Calculated properties

NbCrCo (Imma), at 12 GPa / PBEsol (remark: without LO-TO splitting) / top zone-centre optical mode 372 cm^-1
rhombohedral BiNa2RbBr6 (R3, #146) / PET-MAD-S 1.6 (machine-learned potential) (remark: without LO-TO splitting) / top zone-centre optical mode 169 cm^-1
Ti4NiCu (P4/mmm) / HSE06 (remark: without LO-TO splitting) / top zone-centre optical mode 325 cm^-1
orthorhombic Ni2LaCaSi4 (Amm2, #38), pressure: 6 GPa / PET-MAD-S 1.6 (machine-learned potential) (remark: without LO-TO splitting) / top zone-centre optical mode 411 cm^-1